Q: What does r2SCAN+rVV10 give for a free-standing (112) film of 8 cation layers cut from tetragonal (P42/nmc) HfO2 (indexed on a 3.6 × 3.6 × 5.2 Å cell, 1×2 cell, bare) (remark: the same calculation in HSE06 missed its lab check; it may have no barrier to the lower form; only metastable; the k-mesh can miss a band edge)?
A: The IE from the bulk valence band edge (two-face mean) is 7.19 eV.